| formula | space group | case | method | result |
|---|---|---|---|---|
| Pt2GeSi | P21/m | -1.5% biaxial strain in the (010) plane | PBEsol | longest Si bond length in the first coordination shell 2.935 angstrom; out-of-plane strain ε⊥ for the (010) orientation 1.880 % |
| Pd3Ni5Si8 | Cm | -1.5% uniaxial strain along [001] | PBE | longest Si bond length in the first coordination shell 2.789 angstrom; average lateral strain 0.486 % |
| C54 titanium disilicide | - | at 1.5 GPa | PBEsol | longest Si bond length in the first coordination shell 2.757 angstrom; volume change -0.958 % |
| GeSi3C3Sn | Cm | +1% uniaxial strain along [100] | PBEsol | longest Si bond length in the first coordination shell 2.003 angstrom; average lateral strain -0.207 % |
| GeSi2N4 | Pm | +3% uniaxial strain along [010] | PBEsol | longest Si bond length in the first coordination shell 1.788 angstrom; average lateral strain -0.592 % |
| SnGe4Si | Imm2 | +1% biaxial strain in the (001) plane | PBEsol | longest Si bond length in the first coordination shell 2.573 angstrom; out-of-plane strain ε⊥ for the (001) orientation -0.842 % |
| Pt4Ni2Ge2Si | Amm2 | - | PBEsol | longest Si bond length in the first coordination shell 2.482 angstrom |
| IrPt3Ni4Si8 | Pm | +1.6% uniaxial strain along [100] | PBEsol | longest Si bond length in the first coordination shell 2.860 angstrom; average lateral strain -0.460 % |
| HfTi3Si4 | Pmmm | - | PBEsol | longest Si bond length in the first coordination shell 2.896 angstrom |
| orthorhombic tridymite (SiO2) | C2221 | +1% uniaxial strain along [100] | PBE | longest Si bond length in the first coordination shell 1.627 angstrom |
| SnSi5 | P21/m | -2% biaxial strain in the (001) plane | r2SCAN | longest Si bond length in the first coordination shell 2.583 angstrom; out-of-plane strain ε⊥ for the (001) orientation 1.090 % |
| NbTi3Si4 | Pmmm | - | PBE | longest Si bond length in the first coordination shell 2.930 angstrom |
| HfSn2SiO8 | Cmm2 | -2.25% uniaxial strain along [010] | PBEsol | longest Si bond length in the first coordination shell 1.821 angstrom; average lateral strain 0.235 % |
| La2AuGe3Si3 | Amm2 | at 2 GPa | PBEsol | longest Si bond length in the first coordination shell 2.427 angstrom; volume change -2.230 % |
| W2MoSi6 | C2/m | +1.5% uniaxial strain along [100] | PBEsol | longest Si bond length in the first coordination shell 2.654 angstrom; average lateral strain -0.248 % |
| WMoGeSi3 | Amm2 | -0.5% biaxial strain in the (100) plane | PBEsol | longest Si bond length in the first coordination shell 2.682 angstrom; out-of-plane strain ε⊥ for the (100) orientation 0.177 % |
| HfCoNi2Si4 | Pm | at 5 GPa | PBEsol | longest Si bond length in the first coordination shell 2.798 angstrom; volume change -3.056 % |
| Ti2IrPdSi4 | Pm | -1.5% biaxial strain in the (001) plane | r2SCAN | longest Si bond length in the first coordination shell 3.051 angstrom; out-of-plane strain ε⊥ for the (001) orientation 2.557 % |
| Sn3Si5 | C2/c | -1.2% uniaxial strain along [100] | PBE | longest Si bond length in the first coordination shell 2.654 angstrom; average lateral strain 0.256 % |
| HfNbTi2Si4 | Pmmm | +2% biaxial strain in the (001) plane | PBEsol | longest Si bond length in the first coordination shell 2.982 angstrom; out-of-plane strain ε⊥ for the (001) orientation -2.041 % |
| SnSi5C2 | Cm | -3% biaxial strain in the (001) plane | r2SCAN | longest Si bond length in the first coordination shell 2.300 angstrom; out-of-plane strain ε⊥ for the (001) orientation 2.078 % |
| ZrTi3Si8 | C222 | -2% uniaxial strain along [100] | PBEsol | longest Si bond length in the first coordination shell 3.262 angstrom; average lateral strain 0.149 % |
| B27 titanium monosilicide | - | +1% uniaxial strain along [100] | PBE | longest Si bond length in the first coordination shell 2.784 angstrom; average lateral strain -0.259 % |
| Si3Ge5 | Pm | +1% biaxial strain in the (010) plane | PBEsol | longest Si bond length in the first coordination shell 2.447 angstrom; out-of-plane strain ε⊥ for the (010) orientation -0.461 % |
| Ge3SiO8 | P2 | -0.75% biaxial strain in the (100) plane | PBEsol | longest Si bond length in the first coordination shell 1.841 angstrom; out-of-plane strain ε⊥ for the (100) orientation 0.625 % |
| BaCaSi4 | P2/m | +2% uniaxial strain along [010] | PBE | longest Si bond length in the first coordination shell 2.476 angstrom; average lateral strain -0.654 % |
| TiSi2GeO8 | P-1 | at 16 GPa | r2SCAN | longest Si bond length in the first coordination shell 1.801 angstrom; volume change -5.122 % |
| Pt6CoNiSi8 | Cm | +2% biaxial strain in the (001) plane | PBEsol | longest Si bond length in the first coordination shell 2.938 angstrom; out-of-plane strain ε⊥ for the (001) orientation -1.742 % |
| Ti2SiGe | Pmmm | - | PBEsol | longest Si bond length in the first coordination shell 2.880 angstrom |
| WGeSi | Ibam | -2.4% uniaxial strain along [010] | r2SCAN | longest Si bond length in the first coordination shell 2.681 angstrom; average lateral strain 0.349 % |
| YbSi | Cmcm | -0.8% uniaxial strain along [100] | r2SCAN | longest Si bond length in the first coordination shell 2.425 angstrom; average lateral strain 0.181 % |
| RuCoNiSi6 | Imm2 | -1% biaxial strain in the (001) plane | PBE | longest Si bond length in the first coordination shell 2.846 angstrom; out-of-plane strain ε⊥ for the (001) orientation 1.052 % |